- Sc3Ru3As2P (10-10) in P-62m, outermost layer Sc, subsurface As: r2SCAN E_surf 1.83 J/m2
- M-GdTaO4 (010), outermost layer 2 O, subsurface Gd: r2SCAN local magnetic moment of the topmost Gd atoms 6.85 μB
- BAs, P migration by the interstitial mechanism, zinc-blende, charge +1: RPA+ on r²SCAN's orbitals (remark: this method missed its lab check) E_m (3D) 1.19 eV
- YSc3(BO3)4 in R32, (11-23) surface, ending in O over 2 O and B and, on the other side, ending in O over 3 O: r2SCAN averaged surface energy E_surf 1.11 J/m2, filled surface-state position with respect to the VB maximum 0.87 eV, bulk CBM minus lowest unoccupied surface-state energy 0.39 eV, azimuthally averaged mean surface stress (tensile > 0) 1.0 N/m
- MgSeO4 in Pnma, N on O's site, site 4c at 0.12 0.25 0.79: r²SCAN with HSE06 band edges ZPL energy for electron capture by the 0 charge state 2.91 eV, lattice reorganization energy λ (e⁻ capture, initial q = 0) 2.87 eV
- Rh4In3Ga (001) in P4/mmm, outermost layer a half layer of In, subsurface Rh and Ga: r2SCAN workfunction 3.93 eV
- Cu2HgSiS4 in Pmn21, (010) surface, ending in 2 S over 2 Cu: r2SCAN outward displacement of the outermost S atoms relative to the slab centre 0.04 angstrom
- SrCu2O4 in I41/a, Cl on O's site, in equilibrium with the phases into which the crystal would decompose: r²SCAN with HSE06 band edges formation energy at the VBM for charge state +1 0.91 eV, formation energy at the VBM for charge state 0 2.56 eV, formation energy at the VBM for charge state -1 5.40 eV
- SrMo0.75Co0.25O3 in P4/mmm, random solid solution: HSE06 (remark: The cell didn't keep the structure that is given, since the atoms of one kind of site moved 0.19 Å together, so its values are those of a distorted form; One of its two starts of the spins gave no result, and may have been far lower, so its energies are only upper limits) theoretical energy gap 1.14 eV
- alpha-Al2O3, H replacing O: r²SCAN with HSE06 band edges (remark: further charges may be stable) number of unpaired electrons (q = +1) 0.00, number of unpaired electrons (q = 0) 1, number of unpaired electrons (q = -1) 0.00
- Ti3SiN4 (111) in Pm-3m, outermost layer 3 N (out of 4 N), subsurface Ti3Si: r2SCAN workfunction 4.72 eV
- SrSeO3 in P21/m, Y on Sr's site: r²SCAN with HSE06 band edges (+/0) CTL above the VBM 3.48 eV, (+/0) CTL below the CBM 1.67 eV
- ThO2, Th migration by the vacancy mechanism, fluorite-type, charge -4: RPA+ on HSE06's orbitals (remark: not checked against measurements) migration energy for a nearest-neighbour jump of 3.96 Å 5.79 eV
- LiAlCl4 in P21/c, (100) surface, ending in Cl over Li, from the bulk band edges: r2SCAN electron affinity 1.85 eV
- HgZnSe2 in Pna21, Zn vacancy defect, in the growth that favours it most: r²SCAN+rVV10 with HSE06 band edges formation energy at the VBM for charge state -2 2.26 eV
- Mg3Si6P8 in P4332, Ge replacing P, site 8c at 0.35 0.35 0.35: r²SCAN with HSE06 band edges PL band width W(300 K) for electron capture by the 0 state 0.36 eV
- Cd2Sn2AsP3 in C2, Sb replacing Sn: HSE06 (+/0) CTL above the VBM 0.97 eV, (+/0) CTL below the CBM 0.00 eV
- Cs2AgCl3 in Pnma, (001) surface, ending in Cs over Cl, from the bulk band edges: r²SCAN+rVV10 ionization potential (IP) 4.62 eV
- α-quartz SiO2, C–Zr complex (C_{O}–Zr_{Si}): HSE06 (remark: C_O–Zr_Si(+3) has rearranged away from the named sites; C_O–Zr_Si(+3) may not be converged) net spin moment at charge +3 1 μB
- 3C-SiC in F-43m, vanadium replacing Si: HSE06 (+/0) CTL above the VBM 1.18 eV, (+/0) CTL below the CBM 1.05 eV, (0/-) CTL above the VBM 2.08 eV, (0/-) CTL below the CBM 0.15 eV
- Zr3IBr7 in P3m1: r²SCAN+rVV10 net magnetization 0.070 T
- MgV8O20 in Pm: r²SCAN+U+rVV10 M_tot (monolayer) 2 μB per formula unit, vertical distance between the top and bottom atoms of a layer 10.17 angstrom, interlayer spacing in the crystal 10.16 angstrom, minimum interatomic separation between neighbouring layers 2.53 angstrom
- Au3NbTe4 in P-43m, native Nb interstitial, in the growth that favours it most: r²SCAN+rVV10 with HSE06 band edges formation energy ΔE_f with the Fermi level at the center of the bandgap 3.27 eV
- Gd2NiO4 (103) in I4/mmm, outermost layer a half layer of O, subsurface O and Gd, from the bulk band edges: HSE06 ionization potential (IP) 5.07 eV